{"compound": "rhombohedral Co3Te4", "space_group": "R-3m, rhombohedral", "system": "neutral Co self-interstitial (Co(i)), 28-site supercell, μ_Co at the Co-rich limit", "method": "PET-OMat-S (machine-learned potential)", "remark": "doubtful: it includes the strain energy of another functional's geometry", "E_form [eV]": 0.4}
{"compound": "tetragonal Hf2Pd3Ag", "space_group": "P4mm, tetragonal", "system": "neutral C interstitial (C(i)), 24-atom cell, μ_i = μ_i(pure element)", "method": "LDA", "remark": "doubtful: it includes the strain energy of another functional's geometry", "E_form [eV]": 0.9}
{"compound": "Rh4PdAl5", "space_group": "P4/mmm", "system": "neutral Rh vacancy (site 1 of 2), 40-atom cell, from the pure elements", "method": "PBEsol", "E_form [eV]": 2.3}
{"compound": "tetragonal ordered HgS0.5Se0.5", "space_group": "I-42d, tetragonal", "system": "neutral Hg vacancy defect (Vac(Hg)), 32-atom cell, μ_i = μ_i(pure element)", "method": "MACE-MPA-0 (machine-learned potential)", "E_form [eV]": 1.3}
{"compound": "triclinic LiMnAsO5", "space_group": "P-1, triclinic", "system": "neutral Li vacancy defect (Vac(Li)), 32-atom cell, μ_i = μ_i(pure element)", "method": "mBEEF", "remark": "doubtful: it includes the strain energy of another functional's geometry", "E_form [eV]": 5.0}
{"compound": "tetragonal Ta2Ni9Al", "space_group": "P4/mmm, tetragonal", "system": "neutral Al on the Ni site (Al(Ni)) (site 4 of 4), 48-atom cell, μ_i = μ_i(pure element)", "method": "MACE-MPA-0 (machine-learned potential)", "E_form [eV]": 0.5}
{"compound": "Zr2Nb", "space_group": "P4/nmm", "system": "neutral Zr-on-Nb antisite, 24-atom cell, Nb-rich", "method": "SG4", "remark": "doubtful: it includes the strain energy of another functional's geometry", "E_form [eV]": 0.1}
{"compound": "cubic Ba3Co4Ge4", "space_group": "I-43m, cubic", "system": "neutral Ba vacancy defect (Vac(Ba)), 33-atom cell, μ_i = μ_i(pure element)", "method": "SOGGA", "remark": "doubtful: it includes the strain energy of another functional's geometry", "E_form [eV]": 2.8}